Computed values

CO over Ir(111) partly covered by a (2×2) O adlayer of one-quarter monolayer in fcc threefold hollows (non-dissociative adsorption, θ = 0.98 nm⁻²) was studied in RPBE, where its shortest C-Ir bond length between adsorbate and surface equals 1.85 Å.